{"compound": "C6H8Cl2CuN2", "space_group": "C2/m", "method": "HSE06", "calculated minimum vertical gap between the valence and conduction bands [eV]": 3.34}
{"compound": "ZrCuAu2Zn2", "space_group": "P-3m1", "method": "r2SCAN", "ρλ figure of merit along the worst transport axis [×10⁻¹⁶ Ω m²]": 14.5}
{"compound": "HfMgO6Y2", "space_group": "R3", "method": "r2SCAN", "Y 4d orbital occupancy per atom": 1.2, "mean energy of the filled yttrium 4d states measured from the valence band edge [eV]": -2.17, "Hf 5d orbital occupancy per atom": 1.7, "mean energy of the filled hafnium 5d states measured from the valence band edge [eV]": -2.57, "O 2p orbital occupancy per atom": 5.0, "mean energy of the filled oxygen 2p states measured from the valence band edge [eV]": -1.53}
{"compound": "GeLi2Rb2S4", "space_group": "C2/c", "method": "r²SCAN+rVV10 shifted to the HSE06 gap", "direct absorption onset at α = 1 μm⁻¹ [eV]": 4.13, "calculated E_onset − Eg [eV]": 0.30, "direct absorption onset at α = 10 μm⁻¹ [eV]": 4.37, "α_direct at λ = 589 nm [per μm]": 0.00, "ideal solar cell efficiency η (thickness L = 0.5 μm, direct absorption) [%]": 0.0}
{"compound": "Nb5Pt3O", "space_group": "P63/mcm", "method": "r2SCAN", "reflectivity at 450 nm [%]": 51, "reflectivity at 550 nm [%]": 57, "reflectivity at 633 nm [%]": 56, "reflectivity at 650 nm [%]": 56}
{"compound": "SbBrF8", "space_group": "Pcca", "system": "121Sb Mössbauer spectrum", "method": "r²SCAN+rVV10", "Sb Mössbauer isomer shift with respect to InSb [mm/s]": 9.82, "eQV_zz(Sb) [mm/s]": 3.14, "EFG Vzz (Sb) [×10²¹ V/m²]": -7.16, "Sb quadrupolar asymmetry parameter ηQ": 0.28}
{"compound": "Ni5PtTi6", "space_group": "P-1", "method": "r2SCAN", "Ti 3d orbital occupancy per atom": 2.9, "occupied Ti 3d band center relative to the Fermi level [eV]": -2.14, "Ni 3d orbital occupancy per atom": 8.8, "occupied Ni 3d band center relative to the Fermi level [eV]": -2.39, "Pt 5d orbital occupancy per atom": 8.9, "occupied Pt 5d band center relative to the Fermi level [eV]": -4.57}
{"compound": "CuGe2MgO6", "space_group": "C2/c", "method": "r²SCAN shifted to the HSE06 gap", "RI at 589 nm (39° from the c axis)": 1.79, "refractive index n along [010] at λ = 589 nm": 1.81, "refractive index at 589 nm for light polarized at 51° to a": 1.85}
{"compound": "Ca2IrP4Rh3", "space_group": "P-4m2", "method": "r2SCAN", "volume-normalised absorption cross-section of a small spherical particle in water over 400–700 nm [μm²/μm³]": 22, "volume-normalised absorption cross-section of a small spherical particle in water over 700–1350 nm [μm²/μm³]": 6.7}
{"compound": "BaSr2ZrO5", "space_group": "Immm", "method": "r2SCAN", "electron band mass [m0]": 1.10}
{"compound": "SrTaAsO6", "space_group": "P312", "method": "r²SCAN shifted to the HSE06 gap", "n∞": 1.88, "ε_inf": 3.55, "RI at 589 nm": 1.92, "birefringence Δn at long wavelengths": 0.109, "double refraction for 589 nm light": 0.121, "Abbe number": 38}
{"compound": "Al2MgSe2Te2", "space_group": "C2", "method": "r²SCAN+rVV10", "mean energy of the filled selenium 4p states measured from the valence band edge [eV]": -2.44}
{"compound": "Ga2YZn4", "space_group": "Cmmm", "method": "r2SCAN", "mean net atomic charge of Y from Bader analysis [e]": 1.63, "mean net atomic charge of Zn from Bader analysis [e]": -0.07, "mean net atomic charge of Ga from Bader analysis [e]": -0.67}
{"compound": "Li3NpV2Se6", "space_group": "P-1", "method": "r2SCAN", "formation energy relative to the convex hull [meV per atom]": 0.0, "atomisation energy per atom [eV/atom]": 4.17, "ρ_calc [g/cc]": 5.67, "formation energy per atom including spin-orbit coupling [eV/atom]": -1.364}
{"compound": "Cr2Mn3O24P6Ti", "space_group": "P1", "method": "r²SCAN+U shifted to the HSE06 gap", "n∞": 1.93, "ε_inf": 3.73, "RI at 589 nm": 1.90, "birefringence Δn at long wavelengths": 0.077, "double refraction for 589 nm light": 0.117, "direct absorption onset at α = 1 μm⁻¹ [eV]": 1.40}
{"compound": "CuNd2S5Sc", "space_group": "Cmc21", "method": "r2SCAN", "a-axis electron effective mass [m0]": 1.1, "effective electron mass in the c direction [m0]": 1.1, "effective mass of electrons along the crystallographic b axis [m0]": 5.7}
{"compound": "Rb3SeTe3V", "space_group": "R3m", "method": "r²SCAN+rVV10", "Rb 4p orbital occupancy per atom": 6.0, "mean energy of the filled rubidium 4p states measured from the valence band edge [eV]": -11.04, "V 3d orbital occupancy per atom": 3.7, "mean energy of the filled vanadium 3d states measured from the valence band edge [eV]": -1.88, "Te 5s orbital occupancy per atom": 1.8, "mean energy of the filled tellurium 5s states measured from the valence band edge [eV]": -9.87}
{"compound": "VWP4", "space_group": "Cm", "method": "r2SCAN", "heat of formation [eV/atom]": -0.53}
{"compound": "inverse Heusler CoMn2Si", "space_group": "F-43m", "method": "r2SCAN", "wavelength of the dip in reflectivity [nm]": 410, "R_min at the reflectivity dip [%]": 50}
{"compound": "BaSn5Te6", "space_group": "C2/m", "method": "r²SCAN+rVV10", "electron band mass [m0]": 0.17}
{"compound": "B2H2In2Na2O18P4", "space_group": "P21/c", "method": "r2SCAN", "In 5s orbital occupancy per atom": 0.5, "mean energy of the filled indium 5s states measured from the valence band edge [eV]": -5.96, "In 5p orbital occupancy per atom": 0.7, "mean energy of the filled indium 5p states measured from the valence band edge [eV]": -4.31, "H 1s orbital occupancy per atom": 0.3, "mean energy of the filled hydrogen 1s states measured from the valence band edge [eV]": -6.23}
{"compound": "Cl6GdTm", "space_group": "C2", "method": "r²SCAN+rVV10 shifted to the HSE06 gap", "refractive index at 589 nm normal to the ab plane": 1.70, "index of refraction along a at a wavelength of 589 nm": 1.73, "refractive index n along [010] at λ = 589 nm": 1.73}
{"compound": "C2InLiN4", "space_group": "Pbcn", "method": "r2SCAN", "C11 [GPa]": 304, "C12 [GPa]": 51.4, "C13 [GPa]": 43.1, "C22 [GPa]": 82.8, "C23 [GPa]": 35.4, "C33 [GPa]": 98.7}
{"compound": "Tl2Sn2Se3", "space_group": "C2/m", "method": "r²SCAN+rVV10", "mean Bader atomic volume of thallium [Å^3]": 30.5, "mean Bader atomic volume of tin [Å^3]": 25.8, "mean Bader atomic volume of selenium [Å^3]": 30.1}
{"compound": "GaRh2Ta", "space_group": "I4/mmm", "method": "r2SCAN", "bulk modulus B [GPa]": 243}
{"compound": "cobaltomenite (CoSeO3·2H2O)", "method": "r²SCAN+U", "EFG Vzz (Co) [×10²¹ V/m²]": 9.68, "Co quadrupolar asymmetry parameter ηQ": 0.40, "size of the Co NMR quadrupolar coupling CQ [MHz]": 98.3, "highest-frequency Co NQR line [MHz]": 20.7, "EFG Vzz (Se) [×10²¹ V/m²]": -35.0, "Se quadrupolar asymmetry parameter ηQ": 0.09}
{"compound": "Cs2LaCeS4", "space_group": "P-3m1", "method": "r²SCAN+rVV10", "density of states effective mass for electrons [m0]": 1.0, "effective density of states for electrons at T = 300 K [cm⁻³]": 2.7e+19, "energy offset of the next same-spin conduction band [eV]": 0.12, "absolute energy difference between the majority- and minority-spin conduction band edges [eV]": 0.06, "hole effective mass mp* [m0]": 40, "mdh* [m0]": 13}
{"compound": "C18H26N4O10S2", "space_group": "P-1", "method": "r²SCAN+rVV10", "energy offset between the first and second valence bands [eV]": 0.06}
{"compound": "Ba2P4Si-oP56", "method": "HSE06", "calculated minimum vertical gap between the valence and conduction bands [eV]": 1.89, "calculated E_gap with SO coupling [eV]": 1.80}
{"compound": "AuNb2Ru", "space_group": "P4/mmm", "method": "r2SCAN", "ε2^inter(3 eV)": 19, "ε2^inter(5 eV)": 12}
{"compound": "F5HfLi", "space_group": "C2/c", "method": "r2SCAN", "energy offset between the first and second valence bands [eV]": 0.00}
{"compound": "AlCaGe", "space_group": "Pnma", "method": "r2SCAN", "Al 3p orbital occupancy per atom": 2.2, "occupied Al 3p band center relative to the Fermi level [eV]": -4.14, "Ge 4s orbital occupancy per atom": 1.5, "occupied Ge 4s band center relative to the Fermi level [eV]": -8.90, "Ge 4p orbital occupancy per atom": 3.5, "occupied Ge 4p band center relative to the Fermi level [eV]": -3.28}